DFT (r2SCAN) run on TiTa3B8 (space group P6/mmm) finished: mean Bader charge (Ti) = 1.51 e, mean Bader charge (Ta) = 1.53 e, mean Bader charge (B) = -0.76 e
DFT (r2SCAN) run on Co₅LaP₃ (space group Cmcm, no. 63) finished: mean Bader charge (La) = 1.57 e, mean Bader charge (Co) = 0.10 e, mean Bader charge (P) = -0.69 e
r2SCAN+rVV10 run on Bi₂Br₉Rb₃ (space group P2₁/c, no. 14) finished: mean Bader charge (Rb) = 0.86 e, mean Bader charge (Bi) = 1.49 e, mean Bader charge (Br) = -0.62 e
DFT (r2SCAN) run on Ag3Sn2Si3P6 (space group I-43m) finished: mean Bader charge (Ag) = 0.09 e, mean Bader charge (Sn) = 0.72 e, mean Bader charge (Si) = 2.06 e, mean Bader charge (P) = -1.31 e
DFT (r2SCAN) run on PmOCl (space group P4/nmm) finished: mean Bader charge (Pm) = 2.18 e, mean Bader charge (O) = -1.38 e, mean Bader charge (Cl) = -0.80 e
DFT (r2SCAN) run on Pd10Au11Sn3 (space group P4mm) finished: mean Bader charge (Pd) = -0.22 e, mean Bader charge (Au) = -0.04 e, mean Bader charge (Sn) = 0.87 e
DFT (r2SCAN) run on ordered Ag₂Te₀.₅S₀.₅ (space group Imma, no. 74) finished: mean Bader charge (Ag) = 0.29 e, mean Bader charge (Te) = -0.39 e, mean Bader charge (S) = -0.78 e
DFT (r2SCAN) run on F₆MgPd (space group R3̄, no. 148) finished: mean Bader charge (Mg) = 1.81 e, mean Bader charge (Pd) = 1.96 e, mean Bader charge (F) = -0.63 e
DFT (r2SCAN) run on ordered Sr₀.₅Ca₀.₅Zn (space group Amm2, no. 38) finished: mean Bader charge (Sr) = 1.25 e, mean Bader charge (Ca) = 1.29 e, mean Bader charge (Zn) = -1.27 e
r2SCAN+U run on F₆Li₂Mn₂O (space group P1̄, no. 2) finished: mean Bader charge (Li) = 0.92 e, mean Bader charge (Mn) = 1.96 e, mean Bader charge (O) = -1.11 e, mean Bader charge (F) = -0.78 e
DFT (r2SCAN) run on Pb₄Th₅ (space group P6₃/mcm, no. 193) finished: mean Bader charge (Th) = 1.14 e, mean Bader charge (Pb) = -1.42 e
DFT (r2SCAN) run on Mn₃Pd₁₂Rh (space group P4/mmm, no. 123) finished: mean Bader charge (Mn) = 0.97 e, mean Bader charge (Rh) = 0.13 e, mean Bader charge (Pd) = -0.25 e
r2SCAN+rVV10 run on BiSb₄Y₅ (space group Immm, no. 71) finished: mean Bader charge (Y) = 1.73 e, mean Bader charge (Bi) = -1.66 e, mean Bader charge (Sb) = -1.75 e
DFT (r2SCAN) run on Ge₂Mg₃Ni₂ (space group Pbcm, no. 57) finished: mean Bader charge (Mg) = 1.58 e, mean Bader charge (Ni) = -1.10 e, mean Bader charge (Ge) = -1.28 e
DFT (r2SCAN) run on B₂Ir₅Mg₂Ni (space group P4/mbm, no. 127) finished: mean Bader charge (Mg) = 1.66 e, mean Bader charge (Ni) = 0.25 e, mean Bader charge (Ir) = -0.77 e, mean Bader charge (B) = 0.14 e
r2SCAN+rVV10 run on Ag₃SiTe₄ (space group I4̄2m, no. 121) finished: mean Bader charge (Ag) = 0.14 e, mean Bader charge (Si) = 0.86 e, mean Bader charge (Te) = -0.32 e